Simulation summary

rVV10 run on LaHI₂ (R3m, #160) finished: G_H = 14.86 GPa, modulus of elasticity (Hill average) = 37.39 GPa, elastic modulus C11 = 68.06 GPa, elastic modulus C12 = 17.54 GPa, elastic modulus C13 = 10.13 GPa
MACE-MPA-0 (machine-learned potential) run on ZrTaV10 (C2/m) finished: G_H = 25.40 GPa, modulus of elasticity (Hill average) = 71.85 GPa, polycrystalline Poisson's ratio ν (Hill average) = 0.414, polycrystalline longitudinal sound velocity = 4.844 km s⁻¹, polycrystalline shear wave velocity = 1.853 km s⁻¹, Debye temperature from elastic constants = 255.9 K